First-principles data

cubic NaK2AsCl6 in Fm-3m was studied in r2SCAN+D3(BJ), where its calculated bandgap energy equals 3.37 eV.